Calculated properties

compound  symmetry  case  method  remark  result
antiferrodistortive strontium titanium trioxide  -  neutral antisite Sr on the Ti sublattice (Sr_Ti), 40-atom cell  DD-r²SCANH  -  calculated electronic gap between occupied and empty levels 2.727 eV; M_tot per cell 2 μB; maximum local spin moment 0.479 μB
CaAgAsO₄  I-4  neutral antisite Ag on the As sublattice (Ag_As), 28-atom cell  evGW0@PBEsol  -  calculated electronic gap between occupied and empty levels 1.679 eV
ordered InAs₀.₇₅Sb₀.₂₅  P-4m2  S-for-As substitution (S_As) (site 2 of 2), 1 in 12  HSE06  -  calculated electronic gap between occupied and empty levels 0.000 eV
scheelite-type zirconium(IV) silicate  -  Ga-for-Si substitution (Ga_Si), 1 in 10  DSH  -  calculated electronic gap between occupied and empty levels 0.000 eV; M_tot per cell 1 μB; maximum local spin moment 0.134 μB
Rb₅SrK₂Zn₄Ge₄  P1  middle pair  r²SCAN+rVV10  -  calculated electronic gap between occupied and empty levels 0.000 eV
ordered InP₀.₇₅Sb₀.₂₅  P1  Sn-for-In substitution (Sn_In) (site 1 of 8), 1 in 16  HSE06  -  calculated electronic gap between occupied and empty levels 0.000 eV
Ga5Al2P4Sb3  Cm  Ge substituting for Sb (site 2 of 3), 1 in 9  B1WC  -  calculated electronic gap between occupied and empty levels 0.000 eV
In3Ga3PSb5  Cm  neutral P-on-Sb antisite (site 4 of 5), 36-atom cell  rev-vdW-DF2  doubtful: the k-points may have missed a band edge, or a crossing of bands  calculated electronic gap between occupied and empty levels 0.080 eV